DFT results

| Crystal | Symmetry | Theory | Remark | Absolute total-energy difference between ferromagnetic order and the most favorable alternative spin ordering in the random-phase approximation [meV per magnetic atom] |
|---|---|---|---|---|
| MnAs2O6 | P-31m | derived from the RPA on the spins' coupling (on r2SCAN+U's orbitals) | too small to rank the orders | 3 |
| α-PbO2-type MnF<sub>2</sub> | - | derived from the RPA on the spins' coupling (on r2SCAN+U's orbitals) | - | 17 |
| Mg<sub>3</sub>FeO<sub>4</sub> | #221 | derived from the RPA on the spins' coupling (on r2SCAN+U's orbitals) | - | 75 |
| Fe<sub>9</sub>O<sub>10</sub> | #2 | derived from the RPA on the spins' coupling (on r2SCAN+U's orbitals) | - | 39 |